DFT results

We ran r²SCAN on CuMg2F6 (Cmce) and found that its electron density of states mass is 32 m_e, its effective density of conduction states at 300 K is 4.6e+21 per cm³, its distance to the next conduction band of its spin is 0.00 eV, its distance to the conduction bottom of the other spin is 3.06 eV, its hole mass is 25 m_e and its hole density of states mass is 11 m_e.
When Li2AgBiBr6 (C2) is calculated with r2SCAN+rVV10, the electron density of states mass is 2.0 m_e, the effective density of conduction states at 300 K is 7.2e+19 per cm³, the distance to the next conduction band is 0.30 eV, the hole mass is 2.5 m_e, the hole density of states mass is 4.6 m_e and the effective density of valence states at 300 K is 2.5e+20 per cm³.
When RaErAgTe3 (Cmcm) is calculated with r2SCAN+rVV10, the electron density of states mass is 0.58 m_e, the effective density of conduction states at 300 K is 1.1e+19 per cm³, the distance to the next conduction band is 0.29 eV, the hole mass is 0.44 m_e, the hole density of states mass is 0.49 m_e and the effective density of valence states at 300 K is 8.5e+18 per cm³.
When Rb2PdBr4Cl2 (I4/mmm) is calculated with r2SCAN+rVV10, the electron density of states mass is 0.83 m_e, the effective density of conduction states at 300 K is 1.9e+19 per cm³, the distance to the next conduction band is 0.96 eV, the hole mass is 1.1 m_e, the hole density of states mass is 2.4 m_e and the effective density of valence states at 300 K is 9.1e+19 per cm³.
We ran r²SCAN on Ba2CaNpO6 (P21/c) and found that its electron density of states mass is 8.6 m_e, its effective density of conduction states at 300 K is 6.4e+20 per cm³, its distance to the next conduction band of its spin is 0.00 eV, its distance to the conduction bottom of the other spin is 0.09 eV, its hole density of states mass is 34 m_e and its effective density of valence states at 300 K is 5.1e+21 per cm³.
We ran r²SCAN on CsPbVO4 (P21/m) and found that its electron density of states mass is 4.7 m_e, its effective density of conduction states at 300 K is 2.6e+20 per cm³, its distance to the next conduction band is 0.01 eV, its hole mass is 2.6 m_e, its hole density of states mass is 6.3 m_e and its effective density of valence states at 300 K is 3.9e+20 per cm³.
When Li2Fe4O3F8 (P-1) is calculated with r2SCAN+U, the electron density of states mass is 21 m_e, the effective density of conduction states at 300 K is 2.4e+21 per cm³, the distance to the next conduction band of its spin is 0.06 eV, the hole mass is 3.6 m_e, the hole density of states mass is 10 m_e and the effective density of valence states at 300 K is 7.9e+20 per cm³.
When MgSO4·11H2O (P-1) is calculated with r2SCAN+rVV10, the electron density of states mass is 0.55 m_e, the effective density of conduction states at 300 K is 1e+19 per cm³, the distance to the next conduction band is 0.29 eV, the hole density of states mass is 20 m_e, the effective density of valence states at 300 K is 2.3e+21 per cm³ and the distance to the next valence band is 0.01 eV.
When Hg2In2PaI6 (C2/m) is calculated with r2SCAN+rVV10, the electron density of states mass is 7.7 m_e, the effective density of conduction states at 300 K is 5.4e+20 per cm³, the distance to the next conduction band of its spin is 0.00 eV, the hole density of states mass is 18 m_e, the effective density of valence states at 300 K is 1.9e+21 per cm³ and the distance to the next valence band of its spin is 0.80 eV.
We ran r2SCAN+rVV10 on P4S10 (P-1) and found that its electron density of states mass is 3.4 m_e, its effective density of conduction states at 300 K is 1.6e+20 per cm³, its distance to the next conduction band is 0.01 eV, its hole mass is 3.9 m_e, its hole density of states mass is 6.4 m_e and its effective density of valence states at 300 K is 4.1e+20 per cm³.
When C11H10O4 (P-1) is calculated with r2SCAN+rVV10, the electron density of states mass is 10 m_e, the effective density of conduction states at 300 K is 7.9e+20 per cm³, the distance to the next conduction band is 0.11 eV, the hole mass is 8.3 m_e, the hole density of states mass is 8.7 m_e and the effective density of valence states at 300 K is 6.5e+20 per cm³.
When Ba2N2Te (C2/m) is calculated with r2SCAN+rVV10, the electron density of states mass is 1.3 m_e, the effective density of conduction states at 300 K is 3.7e+19 per cm³, the distance to the next conduction band of its spin is 0.35 eV, the hole mass is 4.7 m_e, the hole density of states mass is 7.6 m_e and the effective density of valence states at 300 K is 5.3e+20 per cm³.
When Li3AlSb2 (Ibam) is calculated with r²SCAN, the electron density of states mass is 0.37 m_e, the effective density of conduction states at 300 K is 5.6e+18 per cm³, the distance to the next conduction band is 0.86 eV, the hole mass is 0.41 m_e, the hole density of states mass is 0.51 m_e and the effective density of valence states at 300 K is 9.1e+18 per cm³.
When MnRh2Te4 (Fd-3m) is calculated with r2SCAN+rVV10, the electron density of states mass is 2.3 m_e, the effective density of conduction states at 300 K is 9e+19 per cm³, the distance to the next conduction band of its spin is 0.00 eV, the hole mass is 3.5 m_e, the hole density of states mass is 15 m_e and the effective density of valence states at 300 K is 1.4e+21 per cm³.
We ran r²SCAN on AcRh(AsO4)2 (C2/m) and found that its electron density of states mass is 5.9 m_e, its effective density of conduction states at 300 K is 3.6e+20 per cm³, its distance to the next conduction band is 0.54 eV, its hole mass is 3.6 m_e, its hole density of states mass is 5.3 m_e and its effective density of valence states at 300 K is 3.1e+20 per cm³.
When Cs2ZnSiSe4 (Fddd) is calculated with r2SCAN+rVV10, the electron density of states mass is 0.88 m_e, the effective density of conduction states at 300 K is 2.1e+19 per cm³, the distance to the next conduction band is 0.08 eV, the hole mass is 1.4 m_e, the hole density of states mass is 2.7 m_e and the effective density of valence states at 300 K is 1.1e+20 per cm³.